Simulation summary

When Rb3AuS2 in R-3c is calculated with hybrid DFT (HSE06), the calculated min. direct gap is 3.32 eV, the calculated band gap with SOC is 3.23 eV and the calculated smallest direct gap including spin–orbit coupling (SOC) is 3.23 eV.
We ran DFT (r2SCAN) on La5Ir19P12 in P-62m and found that its compression modulus is 217 GPa.
We ran r2SCAN+U on Mn2Nb3VO12 in Pc and found that its calculated min. direct gap is 1.35 eV.
We ran DFT (r2SCAN) on RaAc2PdO5 in P4/mbm and found that its electron effective mass in the ab plane is 3.8 m_0 and its electron effective mass along the c axis is 9.2 m_0.